crystal; symmetry; functional; volume [Å3/atom]
BaSrRh6Zn4; P6/mmm; PET-OMat-S (machine-learned potential); 18.3